DFT results

## LiPb2FeO4 (space group C2)
r2SCAN+U results
ΔH_f: -1.43 eV per atom

## Tc2MnBaO6 (space group R3)
r2SCAN+U results
ΔH_f: -2.08 eV per atom

## Cr3Fe3O8 (space group C2/m)
r2SCAN+U results
ΔH_f: -2.03 eV per atom

## CrBaCsF6 (space group P3m1)
r2SCAN+U results
ΔH_f: -3.48 eV per atom

## Ti9S10 (space group P-6m2)
PBE results
ΔH_f: -1.44 eV per atom

## FeLiF4 (space group P-1)
r2SCAN+U results
ΔH_f: -2.79 eV per atom

## SnPtY (space group P-6m2)
r²SCAN results
ΔH_f: -1.09 eV per atom

## Ni21Zr2B6 (space group Fm-3m)
r²SCAN results
ΔH_f: -0.36 eV per atom

## Hf2Nb7B2C9 (space group Cmmm)
r²SCAN results
ΔH_f: -0.67 eV per atom

## Cs2NiFeO4 (space group P2221)
r2SCAN+U results
ΔH_f: -1.47 eV per atom

## Tl3GeTe3 (space group R-3)
r²SCAN results
ΔH_f: -0.31 eV per atom

## Sn2ZnLu (space group P4/nmm)
r²SCAN results
ΔH_f: -0.38 eV per atom